Computed values

beta-gallium sesquioxide in #12, nitrogen–carbon defect pair (NO–CO), most stable geometry for each charge state by DD-r²SCAN (remark: not checked against measurements) => transition level ε(3+/+) measured from the VBM 3.07 eV, pressure coefficient of ε(+3/+1) − E$_{V}$ -11 meV/GPa, pressure coefficient of the (+3/+1) transition level relative to the conduction band, as depth below the CBM 56 meV/GPa